Formula, Symmetry, System, experiment, Method, Remark, Result
Hg2UO4, P2/m, -, -, r²SCAN+rVV10, -, formation energy -1.99 eV/atom
BaH2, P63/mmc, -, "BaH2 (Pnma): density 4.21 g/cm³ (273 K, printed as specific gravity)", r²SCAN, -, density 4.52 g/cm³; energy above competing phases 20 meV/atom; cohesive energy 2.85 eV/atom
MgPd2Sn2, P-4m2, -, -, "r²SCAN, from the Fermi surface", -, mean plasma frequency 6.13 eV
rocksalt ScS, -, compare: structure, -, LDA against the same structure, -, energy in LDA above the lower structure in its try's report 19 meV per atom
Sr4IrPt3, Pmma, -, -, r²SCAN+rVV10, -, net magnetic moment 0.00 μB/atom
K2Zn2AlAs3, P63mc, -, -, r²SCAN, -, net magnetic moment 0.00 μB/atom
AgC4N3, Cmcm, -, -, r²SCAN, -, static dielectric constant 3.6
Zr3W2NiSi3, Amm2, -, -, r²SCAN, -, formation energy -0.71 eV/atom
AgAsOF4, I-4, -, -, r²SCAN+rVV10, -, formation energy -1.75 eV/atom
ThGa2B2, I4/mmm, -, -, r²SCAN, -, density 8.84 g/cm³; energy above competing phases 512 meV/atom; cohesive energy 4.84 eV/atom; states at Fermi level 0.40 per eV per atom
KIO3, R3c, -, -, r²SCAN, -, "largest coupling of a longitudinal thickness vibration 46.9 %; largest longitudinal piezoelectric strain coefficient 73.3 pC/N; largest longitudinal piezoelectric stress coefficient 1.36 C/m²; largest transverse coefficient e31,f of a clamped film 0.58 C/m²; largest longitudinal piezoelectric voltage coefficient 435.4 mV m/N; largest harvesting figure e31,f²/ε 2.2 GPa"
AlBS3, Cc, -, -, r²SCAN, without LO-TO splitting, highest zone-center phonon frequency 736 cm-1
Ca2(CN2)F2, P21/m, -, -, PBE0, -, volume 14.4 Å³/atom
Ti2NbO2N3, C2/m, -, -, r²SCAN, -, volume 11.9 Å³/atom
Ag5SbSe4Br2, Amm2, -, -, r²SCAN+rVV10, -, formation energy -0.23 eV/atom
K2PoI6, Fm-3m, -, -, r²SCAN+rVV10, -, density 4.40 g/cm³; energy above competing phases 51 meV/atom; cohesive energy 2.32 eV/atom
LiCuTe2, Pmm2, -, -, r²SCAN+rVV10, -, "spin polarisation of the current, negative for the minority spin 0.0 %; root-mean-square Fermi velocity 7.28 10⁵ m/s; lowest plasma frequency of any direction 1.49 eV; resistivity times mean free path 17.6 10⁻¹⁶ Ω m²; resistivity times mean free path, along the best axis 8.5 10⁻¹⁶ Ω m²; resistivity times mean free path, along the worst axis 79.2 10⁻¹⁶ Ω m²"
Li3VO4, P63mc, -, -, r²SCAN, -, "largest coupling of a longitudinal thickness vibration 6.8 %; largest longitudinal piezoelectric strain coefficient 10.1 pC/N; largest longitudinal piezoelectric stress coefficient 0.70 C/m²; largest transverse coefficient e31,f of a clamped film 0.62 C/m²; largest longitudinal piezoelectric voltage coefficient 137.1 mV m/N; largest harvesting figure e31,f²/ε 5.6 GPa"
Tl2BaF4, I4/mmm, -, -, r²SCAN, -, calculated band gap 3.97 eV
Cs3KLi2Ga2F12, P-4m2, -, -, r²SCAN, -, calculated band gap 7.08 eV
ZnHfF6, C2/m, -, -, r²SCAN, -, "electronic permittivity 2.14; lowest optical vibration at Γ -24 cm⁻¹; highest vibration at Γ, with the longitudinal shift 663 cm⁻¹"
Na5Zr2F13, C2/m, -, -, r²SCAN, -, density 3.42 g/cm³; energy above competing phases -13 meV/atom; cohesive energy 5.00 eV/atom
NiCd4, Im-3m, -, -, r²SCAN, -, density 7.73 g/cm³; cohesive energy 1.80 eV/atom; states at Fermi level 0.312 per eV per atom
NaSnP, R3m, -, -, "r²SCAN, averaged at 300 K", -, mean hole mass 0.505 mₑ